DFT results

formula  system  method  remark  result
a-SiO2 (4.1 OH/nm²)  GeH4 adsorbed, 1.45 nm² of surface per supercell  ωB97M-V//r²SCAN+rVV10  not checked against measurements; one patch of a glass that a learned potential made; the reference surface relaxed to a lower form; the slab has a lower form  adsorption energy for molecular (undissociated) adsorption, negative if favorable -0.36 eV
decomposition of adsorbed CCHCH2CC to adsorbed CCH2CHC and adsorbed atomic carbon on the Ir(111) surface  -  optB88-vdW//rev-vdW-DF2  not checked against measurements  ΔEr (each adsorbed species calculated separately) -0.25 eV